r²SCAN run on AgLaNb2O7 (I-4m2) finished: Kurtz–Perry effective second-harmonic generation coefficient d_KP = 2.19 pm/V, maximum second-order NLO coefficient d for co-polarized fundamental and SH waves = 2.99 pm/V, Miller's delta = 0.042 pm/V